Simulation summary

compound  space group  method  result
Ni8GeSi2  Immm  r²SCAN  atomic volume 11.0 Å³ per atom
S4VZr2  C2/m  r²SCAN  atomic volume 19.1 Å³ per atom
H8K2MgN4  P21/c  r2SCAN shifted to the HSE06 gap  absorption threshold for vertical transitions at α = 1 μm⁻¹ 4.25 eV; computed optical absorption onset relative to Eg 0.29 eV; absorption threshold for vertical transitions at α = 10 μm⁻¹ 6.05 eV; optical absorption coefficient for vertical transitions at a wavelength of 589 nm 0.00 per μm; maximum theoretical PV efficiency for a 0.5-micrometer-thick absorber (direct absorption only) 0.0 %
CuNSr  Pnma  r2SCAN shifted to the HSE06 gap  computed optical absorption onset relative to Eg 0.09 eV; absorption threshold for vertical transitions at α = 10 μm⁻¹ 1.94 eV; optical absorption coefficient for vertical transitions at a wavelength of 589 nm 16 per μm; maximum theoretical PV efficiency for a 0.5-micrometer-thick absorber (direct absorption only) 29.9 %
AgBr13Mo6  P-1  r2SCAN+U+rVV10  computed energy gap 2.33 eV
C16H12BrNO  P-1  r2SCAN+rVV10 shifted to the HSE06 gap  n(589 nm) at 30° from the a axis 1.74; refractive index at 589 nm in a direction 23° from the b axis 2.00; RI at 589 nm (28° from the c axis) 2.06
I5Rb2Tl3  C2/m  r2SCAN+rVV10  4p orbital population per Rb atom (occupied states) 6.0; DOS-weighted average of E − E_VBM over occupied Rb 4p states -10.29 eV; 6s orbital population per Tl atom (occupied states) 2.0; DOS-weighted average of E − E_VBM over occupied Tl 6s states -4.10 eV; 6p orbital population per Tl atom (occupied states) 0.9; 5p orbital population per I atom (occupied states) 5.4
AsCaIr2Si  P4/nmm  r²SCAN  reflectivity (450 nm) 44 %; reflectivity (550 nm) 53 %; reflectivity (633 nm) 54 %; reflectivity (650 nm) 53 %
F6RhZn  R-3  r²SCAN  E_VBM − E_VBM(opposite spin) 0.29 eV; conduction band edge splitting ΔEc between spin channels 1.95 eV
C8H16N2O6S  C2/c  r2SCAN+rVV10  energy above hull (E_hull) 104 meV per atom; energy of cohesion 4.46 eV atom⁻¹; mass per unit volume 1.59 g cm⁻³
VIr2Pd  Ama2  r²SCAN  absorptive part of the interband relative permittivity at 0.5 eV 89; absorptive part of the interband relative permittivity at 0.75 eV 62; absorptive part of the interband relative permittivity at 1 eV 54; absorptive part of the interband relative permittivity at 1.25 eV 49; absorptive part of the interband relative permittivity at 1.5 eV 49; absorptive part of the interband relative permittivity at 2 eV 51
Ba2FeO6Zn  Fm-3m  r2SCAN+U  average partial charge on barium by Bader partitioning 1.59 e; average partial charge on zinc by Bader partitioning 1.42 e; average partial charge on iron by Bader partitioning 1.96 e; average partial charge on oxygen by Bader partitioning -1.10 e